Calculated properties

RPBE//r²SCAN+rVV10 run on β-Si3N4(0001) with 6.0 surface NH2 and 6.0 surface NH species per square nanometre, reaction N-H* + SiMe3(NC4H8) → N-SiMe3* + pyrrolidine (first ligand exchange), lateral cell area of 1.50 nm² (remark: r2SCAN+rVV10 missed its lab check on barriers) finished: kinetic barrier, largest minimum-to-TS energy rise = 2.21 eV, reverse activation barrier, largest minimum-to-saddle rise = 2.13 eV
RPBE//r²SCAN+rVV10 run on amorphous SiO2 with 1.4 free OH per nm², etch step (*O)2SiF2 + HF(g) + H2O(g) → (*O)SiF3 + *OH + H2O(g) (HF breaking the Si-O back bond, with H2O as the proton's relay; once the site has reacted with 1 HF), at the Si that starts bonded to F at 1.58, F at 1.58, O at 1.59 and O at 1.60 Å, whose 1.60 Å bond breaks, 1.45 nm² cell (remark: r2SCAN+rVV10 missed its lab check on barriers; a higher saddle may lie on the way; one patch of a glass that a learned potential made; one site of one small amorphous model; the saddle covers only a later part of the step; the saddle may be that of another motion; the surface is metastable, as it has a lower form) finished: reaction barrier measured from the adsorbed initial state = 0.64 eV, ETS (relative to separated reactants) = 0.08 eV
RPBE//r²SCAN+rVV10 run on Si(110), with one F on each top Si atom, etch step F2(g) → F (on a further Si) + F (on the site's neighbour Si), with the surface's Si-Si parted (the first reaction of F2 near the Si-Si chain bond of (*Si)(*SiF)2SiF), 1.25 nm² cell (remark: r2SCAN+rVV10 missed its lab check on barriers; a lower path may exist; another bond may react more easily) finished: reaction barrier measured from the adsorbed initial state = 0.20 eV, ETS (relative to separated reactants) = 0.31 eV, backward activation energy Ea,b = 5.87 eV, largest energy rise from any state to a later one on the reaction profile (overall barrier) = 0.31 eV
HSE06-D3(BJ)//r²SCAN+rVV10 run on clean Ge(001)-(2×1) apart from the reaction site, reaction GeH2* → GeH* + H* (decomposition of an adsorbed fragment; the group's H moves to a surface Ge atom that is bonded to its site) bridging neighbouring atoms of two dimers in one row (Ge and Ge), lateral cell area of 2.56 nm² (remark: r2SCAN+rVV10 missed its lab check on barriers; other bonds change too; the surface rearranged as it relaxed) finished: activation barrier = 0.39 eV, ΔE‡_rev = 0.91 eV
r²SCAN+rVV10 run on hydroxylated α-Al2O3(0001) slab with a terminal OH density of 5.1 nm⁻² and a bridging OH density of 5.1 nm⁻², etch step *Al + *OH + HI(g) → *Al-I + H2O(g) (HI turning OH into H2O), 1.37 nm² slab model (remark: not checked against measurements; a higher saddle may lie on the way; the saddle covers only a later part of the step; the saddle may be that of another motion) finished: reaction barrier relative to the initial structure of the pathway = 0.02 eV, ETS (relative to separated reactants) = -0.84 eV, ΔE_overall (maximum of later-state minus earlier-state energy, incl. desorption) = 0.84 eV